First-principles data

| crystal | symmetry | system | functional | remark | isotropic hyperfine parameter A_iso of chlorine-35 [MHz] | ³⁵Cl dipolar hyperfine constant T (A∥ = a_iso + 2T) [MHz] |
|---|---|---|---|---|---|---|
| monoclinic ZrO2 | P21/c | Cl on O's site next to Sr on Zr's site, charge -2, spin 1/2, on the O site with 3 Zr at a mean 2.09 Å, about C1 symmetry, nucleus: Cl with 2 Zr at 2.45 to 2.49 Å, 2 O at 2.60 to 2.68 Å and 1 Sr at 2.74 Å, part of the defect, 2.49 Å from the atom with the most spin | DD-PBE0 on HSE06 geometries | the isotropic part lacks core polarization | -2.09 | 0.40 |